With HSE06, we obtain for a $\mathrm{Sc_{Ta}}$ center in TaSi$_{3}$C$_{4}$ (space group Amm2) (1-in-4 replacement) an electronic density of states near the Fermi level (within about 0.4 eV) of 0.174 states/eV per atom.

Calculations on a $\mathrm{W_{Ti}}$ center (12-fold site) in Ti$_{6}$MnP$_{2}$ (space group P31m) (1-in-18 replacement) with PBEsol yield an electronic density of states near the Fermi level (within about 0.4 eV) of 0.939 states/eV per atom.

With PBEsol, we obtain for a $\mathrm{Sb_{Te}}^{0}$ center (site 1 of 3) in a sheet of Sb$_{4}$SeTe$_{5}$ (20-atom simulation cell) (remark: doubtful) an E$_{vac}$ − E$_{F}$ of 4.96 eV.

Calculations on a $\mathrm{Rh_{Cu}}$ center in 3R-YCuO$_{2}$ (with 14.3% rhodium) with HSE06 (remark: doubtful: differences from other cells or methods may come from unequal k-meshes, smearings or other settings) yield a largest local magnetic moment (spin contribution) of 1.414 μ_B.

Calculations on a (11$\bar{2}$0) slab of BaRhCu$_{2}$ (ca. 8 Å thick, in the ordered crystal's own setting, outermost Cu sites occupied by Ni) with LDA yield a net spin moment of 0.04 μB/atom.

Calculations on a (0001) slab of Cu$_{2}$Sn$_{3}$ (ca. 8 Å thick) with HSE06 yield a theoretical bandgap of 0.00 eV.

With rVV10, we obtain for a free-standing 2D crystal of CaSb$_{2}$O$_{4}$ (space group C2/m) (2L) an E$_{vac}$ − E$_{VBM}$ of 5.17 eV.

With PBEsol, we obtain for Ni substituting for Pd (site 4 of 7) in Pt5Pd7 (space group Cm) (1 in 21) a ΔE$_{sub}$ of 0.06 eV.